Calculated properties

When γ-TiCu (P4/nmm) is calculated with PBEsol, the mean density of states in a window of roughly ±0.2 eV centred on EF is 0.602 states/eV per atom, the average band velocity magnitude at EF is 3.949 10⁵ m/s and the relative total energy (P6̄m2 phase taken as zero) is -243.9 meV atom⁻¹.
We ran r2SCAN on ordered NiGe₀.₅Si₀.₅ (Pmc2₁) and found that its mean density of states in a window of roughly ±0.2 eV centred on EF is 0.278 states/eV per atom.